Calculated properties

Formula  Symmetry  System  Functional  Remark  Result
CdHg3S2Se2  Cmm2, #35  on the lattice of Hg3PbS2Se2  r2SCAN meta-GGA  -  ⟨dNN⟩ 2.575 angstrom; mean distance between the cadmium site and the 4 closest atoms 2.647 angstrom
Zn2Hg2SSe3  P3m1  -  DFT (PBEsol)  -  mass density 6.723 g/cm³; ⟨dNN⟩ 2.456 angstrom; unit-cell parameter a 4.103 angstrom; unit cell dimension c 13.57 angstrom; mean distance between the zinc site and the 4 closest atoms 2.458 angstrom
Co2Ga2Se5  P-3m1, #164  at 3 GPa  HSE06 hybrid DFT  doubtful  electronic density of states near the Fermi level (within about 0.2 eV) 0.146 states/eV per atom
GeSn  P63mc, #186  -  AM05  -  mean atomic volume 28.9 Å³/atom
La4IrSeS2  P2/m  +2.4% uniaxial strain along [001]  DFT (PBEsol)  -  electronic density of states near the Fermi level (within about 0.2 eV) 0.743 states/eV per atom; energy difference ΔE with respect to the unstrained lattice 3.438 meV/atom; uniaxial stress (tension positive) 1.871 GPa
Rb2BaCd2Se4  C2/m  -  PET-OMat-S (machine-learned potential)  -  enthalpy of formation -1.15 eV atom⁻¹
As2Li3Y  P-3m1, #164  -  HSE12  -  CBM effective mass 0.32 m_e
SbTi  P213, #198  -  DFT (PBEsol)  -  mass density 7.395 g/cm³; ⟨dNN⟩ 2.764 angstrom; unit-cell parameter a 5.341 angstrom; mean distance between the titanium site and the 13 closest atoms 3.056 angstrom
Al2CoRu2  I4/mmm, #139  -  PET-OMat-S (machine-learned potential)  without LO-TO splitting  highest phonon wavenumber at q = 0 (without LO–TO splitting) 377 cm^-1
TaW7  C2/m, #12  -  GFN1-xTB (tight binding)  -  mean atomic volume 16.6 Å³/atom
As3AuCa2Cu4  P-4m2, #115  +1.2% biaxial strain in the (001) plane  PET-OMAD-S (machine-learned potential)  -  mean atomic volume 17.4 Å³/atom
MnSbS2Br  C2/m  -2% biaxial strain in the (001) plane  DFT (PBEsol)  -  highest spin magnetic moment among all atomic sites 4.305 μ_B; energy difference ΔE with respect to the unstrained lattice 5.598 meV/atom; average in-plane stress (σxx + σyy)/2 (tensile > 0) -2.037 GPa
La3LuO9Y2  P3m1, #156  -2.25% biaxial strain in the (10-10) plane  CHGNet 0.3.0 (machine-learned potential)  -  energy difference ΔE with respect to the unstrained lattice 2.111 meV/atom; average in-plane stress (σxx + σyy)/2 (tensile > 0) -1.332 GPa
Au6TiY  P1, #1  P1 order with 67% unlike pairs  HSE06 hybrid DFT  -  calculated band gap Eg 0.00 eV
Al2LaSiZn  I4mm, #107  -  r2SCAN-L  -  mean atomic volume 19.2 Å³/atom
Ag8Li  P-3m1, #164  -0.75% uniaxial strain along [0001]  r2SCAN meta-GGA  -  electronic density of states near the Fermi level (within about 0.2 eV) 0.265 states/eV per atom; energy difference ΔE with respect to the unstrained lattice 0.429 meV/atom; uniaxial stress (tension positive) -0.893 GPa
ThSe2  P4/nmm  -  MS-B86bl  doubtful: it includes the strain energy of another functional's geometry  enthalpy of formation -1.57 eV atom⁻¹
LaMnSb2  P4/nmm, #129  -  PET-OMat-S (machine-learned potential)  -  incompressibility 47 GPa
C12H18Cd2Cl4N6Se2  P-1, #2  -  B1WC  -  calculated band gap Eg 3.77 eV
AgAl2Cu2Ni3  R3m, #160  -  DFT (PBEsol)  -  mean atomic volume 12.2 Å³/atom
C2H4N4  P21/c  at 1 GPa  HSEsol  -  calculated smallest direct gap 6.155 eV; hole effective mass (harmonic mean over directions) 5.111 m_e
AlTe6Y3  R-3, #148  -  LC-ωPBE  -  calculated smallest direct gap 6.157 eV
La2Pt2SiGe3  Amm2  -1.5% uniaxial strain along [001]  OFR2  -  electronic density of states near the Fermi level (within about 0.2 eV) 0.360 states/eV per atom
Y4HfGe3O14  R-3m  -  r2SCAN meta-GGA  -  hole effective mass (harmonic mean over directions) 1.734 m_e